formula  symmetry  system  method  remark  bulk modulus [GPa]
rhombohedral intermetallic Pt₅Pd₃  R-3m  -  EAM (force field)  -  278
rhombohedral SbGaCl₆  R-3  -  r2SCAN  -  30
tetragonal intermetallic MnSn₂  P4/mmm  -  r2SCAN  not the ground state; doubtful  51
MgZnPbVO6  R3  -  PET-OMat-S (machine-learned potential)  -  89
cubic intermetallic Co₃AgAl₄  Im-3m  -  MACE-MPA-0 (machine-learned potential)  -  163
orthorhombic intermetallic Au₇Cu₂In₂  Immm  -  MACE-MPA-0 (machine-learned potential)  -  101
tetragonal intermetallic Co₂Pd₂Ni  I4mm  -  PET-OMat-S (machine-learned potential)  -  179
InGa2Al3As6  R3  -  GFN1-xTB (tight binding)  -  62
trigonal NaCrTe₂ (sodium chromium telluride)  P-3m1  -  PBEsol  -  40
monoclinic AlB₃N₄  Cm  -  rev-vdW-DF2  -  196
trigonal AlInBAs₃  P3m1  P3m1 configuration, 50% heteroatomic pairs  PET-MAD-S 1.6 (machine-learned potential)  -  73
NdYIn2Al4  P4/mmm  -  MACE-MPA-0 (machine-learned potential)  -  62
SrO6Br2  C2/c  on the lattice of BaO6Br2  r2SCAN  -  16
tetragonal intermetallic Sc₂TiPd  P4/mmm  -  PBEsol  -  97
orthorhombic TaAs (tantalum arsenide)  Cmcm  -  PBEsol  -  187
Sc3IrZn2  P4/mmm  -  PET-OMat-S (machine-learned potential)  -  93
monoclinic Sr₃Hg₂P₄ (strontium mercury phosphide)  C2/m  same cell size and shape as Sr₃Zn₂P₄  PET-MAD-S 1.6 (machine-learned potential)  -  71
monoclinic intermetallic Ag₂Cu₅  C2/c  -  EAM (force field)  -  112
tetragonal intermetallic NbNiCo₂  P4/mmm  -  PET-OMat-S (machine-learned potential)  -  204
orthorhombic intermetallic Re₅Fe  Cmmm  -  r2SCAN  -  333
tetragonal intermetallic Ni₅Co₂Sn  I4/mmm  -  SevenNet-0 (machine-learned potential)  -  183
γ-MoC  -  -  MACE-MPA-0 (machine-learned potential)  -  366
monoclinic intermetallic Cu₂AuIn₄  C2/m  -  SevenNet-l3i5 (machine-learned potential)  -  61
tetragonal Sb₂InSn  P4/mmm  -  HISS  -  60
orthorhombic CrSr₂O₃H  Immm  -  PBEsol  not the ground state  121
Sb4S3Te3  Cm  -  PET-OMat-S+D3(BJ) (machine-learned potential)  -  29
tetragonal La₂MnCo₃P₄ (lanthanum manganese cobalt phosphide)  P-4m2  same cell size and shape as La₂MnIr₃P₄  PBEsol  -  85
KBaTa2O6  Fm-3m  -  MACE-MPA-0 (machine-learned potential)  -  168
MgHfO3  R-3  -  MACE-MPA-0 (machine-learned potential)  -  143
tetragonal intermetallic Mo₂Co₃Al  P4/mmm  -  PET-OMat-S (machine-learned potential)  -  221
monoclinic BaPd₂Te₄ (barium palladium telluride)  P2₁/m  -  MACE-MPA-0 (machine-learned potential)  -  23
Cr2FePt9  P4/mmm  -  r2SCAN  -  244